At the DFT-r2SCAN level, a V_Pt⁰ center (next to 12 Pt) in tetragonal MoPt3 (P4/mmm, No. 123) (36 atoms per supercell) shows a mean radial shift ⟨Δr⟩ of the defect's first neighbours (negative if inward) of -0.039 Å and a maximum host-atom displacement Δr_max of 0.071 Å.

As measured, bulk TaNO (P21/c) has a band gap of 2.5 eV (approximate value). At the HSEsol level, the (100) surface of beta-TaNO (P21/c) (9.8 Å film) shows a theoretical band gap Eg of 2.66 eV.

At the DFT-r2SCAN level, a neutral Zr vacancy in ZrNbW4 (F-43m) (24-atom cell) shows a near-Fermi-level density of states (DOS, window half-width ≈ 0.4 eV) of 0.524 states/eV per atom.

At the rVV10 level, a Se_i⁰ center in trigonal Hf4S4Se6Ti (P3m1, No. 156) (45 atoms per supercell) shows a near-Fermi-level density of states (DOS, window half-width ≈ 0.4 eV) of 0.167 states/eV per atom.

At the optB88-vdW level, orthorhombic NbSi6TaW (Fmm2, No. 42) shows a near-Fermi-level density of states (DOS, window half-width ≈ 0.2 eV) of 0.259 states/eV per atom.

At the DFT-r2SCAN level, orthorhombic Ge4Ni4Ti3 (Immm, No. 71) shows a formation energy from the elements of -0.61 eV/atom.

At the PET-MAD-S 1.6 (machine-learned potential) level, Mg4NbPd5 (P4/mmm) shows a lowest ω_opt(Γ) (< 0 if imaginary) of 52.88 cm-1.

At the r²SCAN+rVV10 level, the (110) surface of Ti4Fe5Ga (P4/mmm) (4.1 Å film) (remark: doubtful) shows a near-Fermi-level density of states (DOS, window half-width ≈ 0.2 eV) of 0.839 states/eV per atom, a spin polarisation near the Fermi level of -37.40 % and a maximum spin magnetic moment on a single atom of 2.490 μB.

According to PET-MAD-S 1.6 (machine-learned potential), tetragonal Cu2I4Zn (I-42m, No. 121) has a GH of 12.52 GPa, an E_Hill of 32.08 GPa, a c11 of 33.16 GPa, a c12 of 18.02 GPa, a c13 of 20.51 GPa and a c33 of 35.84 GPa.

According to MS-PBEl, the (11-20) surface of CsLiHgF6 (P312) (10.9 Å film) (remark: doubtful: the cells may differ in a second way, such as a distortion that only some of them made, so their differences needn't come from the stated change) has an E_vac − E_VBM of 7.58 eV.

According to DFT-HSE06, the (100) face of monoclinic Sn2Te5 (C2/m, No. 12) (17.5 Å slab) has a surface formation energy of 0.06 J/m2.

According to rMS-RPBEl, orthorhombic Cu6NiPt5 (Immm, No. 71) (remark: doubtful: a missing or small moment may come from starting with too little spin, or none) has a near-Fermi-level density of states (DOS, window half-width ≈ 0.4 eV) of 1.130 states/eV per atom.

At the DFT-HSE06 level, a Zr_La center in orthorhombic LaPt2Y (Amm2, No. 38) (1 out of 6) shows a substitution energy of 0.42 eV.

According to DFT-PBEsol, the (100) face of orthorhombic Br2CaClK (Cmcm, No. 63) (8.4 Å slab) has an electron affinity χ of 2.29 eV.

According to DFT-PBEsol, rhombohedral Co2Cu3Ni2 (R-3m, No. 166) has a length of lattice vector a of 2.469 Å and a cell length c of 42.84 Å.

According to DFT (LDA), the (110) face of cubic In2Rh (Fm-3m, No. 225) (11.1 Å slab) has a work function of 4.56 eV.